Computed values

Na2CaCl4 (Cmmm) by DFT (LDA) (remark: without LO-TO splitting) → top zone-centre optical mode 282 cm^-1
CaMn$_2$O$_8$ (P$\bar{3}$m1) by HSE06+D3 (remark: doubtful: it relaxed to a cell whose proportions differ from the given one's by over 8%; without LO-TO splitting) → top zone-centre optical mode 1094 cm^-1
V2MoAl (Ama2) by PET-MAD-S 1.6 (machine-learned potential) → ΔE$_f$ -0.24 eV atom⁻¹
InAlGe$_2$ (P4/mmm) by DFT (LDA) (remark: doubtful) → average DOS within approximately ±0.2 eV of the Fermi level 0.400 states/eV per atom, mean Fermi speed 10.37 10⁵ m/s
AlIn$_3$P$_4$ (P$\bar{4}$3m), -3% uniaxial deformation along [111] by DFT-PBEsol → E$_{strained}$ − E$_{unstrained}$ 7.752 meV/atom, σ (uniaxial, tension positive) -3.401 GPa
Li$_2$PdO$_3$ (C2/m) by r²SCAN+D3(BJ)-ATM → low-frequency dielectric constant 16.6
H$_3$SBr (R3m), +3% uniaxial deformation along [1$\bar{1}$00] by r²SCAN+D3(BJ) → E$_{strained}$ − E$_{unstrained}$ 0.979 meV/atom, σ (uniaxial, tension positive) 0.719 GPa
HfTiSi (I4/mmm) by WC (remark: doubtful: it includes the strain energy of another functional's geometry) → ΔE$_f$ -0.76 eV atom⁻¹